DFT results

Task: estimate the r²SCAN result for the (010) surface of Y2Mg3Ag2 in C2/m (ending in Y2Mg3Ag2 over Y2Mg3Ag2).
Answer: outer atoms move out from slab middle (Y) -0.20 Å and outer atoms move out from slab middle (Ag) -0.13 Å

Q: What does r²SCAN give for the (013) facet of Sn2Al2Ba3 in Immm (terminated by half a plane of Ba, with Sn beneath)?
A: The outer atoms move out from slab middle (Ba) is -0.28 Å.

Task: estimate the r²SCAN result for the (100) facet of IrSrGe3 in I4mm (IrSrGe3-terminated, with IrSrGe3 beneath).
Answer: outer atoms move out from slab middle (Sr) -0.08 Å and outer atoms move out from slab middle (Ir) -0.18 Å

Q: What does r2SCAN+U give for the (100) facet of MoCaSiO5 in C2/c (O-terminated, with O and CaMoSiO beneath)?
A: The outer atoms move out from slab middle (O) is -0.16 Å.

Q: What does r²SCAN give for the (001) surface of MnGaSe3 in Pnma (ending in Se over Se and Mn)?
A: The outer atoms move out from slab middle (Se) is 0.14 Å.

Task: estimate the r²SCAN result for the (110) facet of pyrochlore Hf2Y2O7 in Fd-3m (terminated by half a plane of O, with half a plane of YHf, half a plane of O and YHfO3 beneath).
Answer: outer atoms move out from slab middle (O) -0.16 Å

Q: What does r²SCAN give for the (100) facet of Rh2PrP2 in P4/nmm (Rh2PrP2-terminated, with Rh2PrP2 beneath)?
A: The outer atoms move out from slab middle (Pr) is -0.02 Å.

Q: What does r2SCAN+U give for the (131) facet of CoCa5O6 in C2/m (CoCa5O6-terminated, with CoCa5O6 beneath)?
A: The outer atoms move out from slab middle (O) is -0.05 Å, the outer atoms move out from slab middle (Ca) is 0.01 Å and the outer atoms move out from slab middle (Co) is -0.24 Å.

Task: estimate the r²SCAN result for the (101) facet of AgZr2 in I4/mmm (terminated by half a plane of Ag, with Zr beneath).
Answer: outer atoms move out from slab middle (Ag) -0.08 Å

Q: What does r²SCAN give for the (111) facet of A15 IrMo3 (terminated by half a plane of Ir, with 3 Mo beneath)?
A: The outer atoms move out from slab middle (Ir) is -0.28 Å.

Q: What does r²SCAN give for the (01-1) facet of BaRh2P4O14 in P-1 (terminated by O (out of RhO), with Rh (out of RhO) and O beneath)?
A: The outer atoms move out from slab middle (O) is -0.14 Å.

Task: estimate the r²SCAN result for the (101) facet of CrLaSe3 in Pnma (Se-terminated, with La beneath).
Answer: outer atoms move out from slab middle (Se) 0.00 Å

Q: What does r2SCAN+rVV10 give for the (010) facet of GaSr2AsSe5 in Cmc21 (AsSe-terminated, with Se beneath)?
A: The outer atoms move out from slab middle (As) is -0.37 Å and the outer atoms move out from slab middle (Se) is -0.09 Å.

Q: What does r²SCAN give for the (20-1) facet of In4Ag2Ca3 in C2/m (terminated by half a plane of Ca, with Ag beneath)?
A: The outer atoms move out from slab middle (Ca) is -0.12 Å.

Task: estimate the r²SCAN result for the (01-15) surface of η-Ti3N2 in R-3m (ending in Ti over N).
Answer: outer atoms move out from slab middle (Ti) -0.12 Å

Q: What does r²SCAN give for the (011) facet of BaZn2B2O6 in P212121 (Zn-terminated, with BO4 beneath)?
A: The outer atoms move out from slab middle (Zn) is -0.66 Å.

Q: What does r2SCAN+rVV10 give for the (101) facet of ScNH3Br3 in P-1 (H-terminated, with H and Br beneath)?
A: The outer atoms move out from slab middle (H) is -0.01 Å.

Q: What does r²SCAN give for the (0001) surface of CaBi2O6 in P-31m (ending in half a plane of Ca over 3 O)?
A: The outer atoms move out from slab middle (Ca) is -0.59 Å.

Task: estimate the r²SCAN result for the (10-11) surface of Li2ZrF6 in P-31m (ending in F over F).
Answer: outer atoms move out from slab middle (F) -0.01 Å

Task: estimate the r²SCAN result for the (010) facet of Al3InSr2 in Cm (Al3InSr2-terminated, with Al3InSr2 beneath).
Answer: outer atoms move out from slab middle (Sr) 0.15 Å and outer atoms move out from slab middle (In) 0.06 Å

Q: What does r²SCAN give for the (11-1) surface of MnNb3O6 in C2/m (ending in 2 O over O)?
A: The outer atoms move out from slab middle (O) is -0.11 Å.

Q: What does r²SCAN give for the (10-11) facet of IrMgF6 in R-3 (terminated by half a plane of Mg, with F beneath)?
A: The outer atoms move out from slab middle (Mg) is -1.29 Å.

Task: estimate the r²SCAN result for the (100) surface of Cu2SnSeS2 in Cmc21 (ending in CuS over SnSe).
Answer: outer atoms move out from slab middle (S) 0.04 Å and outer atoms move out from slab middle (Cu) -0.52 Å

Task: estimate the r²SCAN result for the (001) facet of Sc3P in Pnma (P-terminated, with 3 Sc beneath).
Answer: outer atoms move out from slab middle (P) -0.30 Å